Formula; System; Theory; Remark; log10 k_HPL at 100 °C (k in cm³/molecule/s); log10 k_HPL at 200 °C (k in cm³/molecule/s); log10 k_HPL at 300 °C (k in cm³/molecule/s); log10 k_HPL at 400 °C (k in cm³/molecule/s)
gas-phase ligand exchange Ti(N(CH3)2)4 + BH3 → TiH(N(CH3)2)3 + BH2N(CH3)2; -; transition-state theory with Eckart tunneling on PBE0-D3(BJ)//ωB97X-D3(BJ); "not checked against measurements; in ωB97M-V at 300 °C it's limited by collisions, so only an upper bound; overstated, as the saddle lies below the reactants"; -9.2; -9.2; -9.1; -9.1
gas-phase oxidative addition Rh(hfac)(CO) + NH3 → RhH(hfac)(NH2)(CO); hfac: hexafluoroacetylacetonate; transition-state theory with Eckart tunneling on r²SCAN-D4//ωB97X-D3(BJ); "the same calculation in ωB97M-V missed its lab check on rates; may be far slower at low pressure; the pair may be trapped as a complex"; -9.6; -10.4; -11.0; -11.4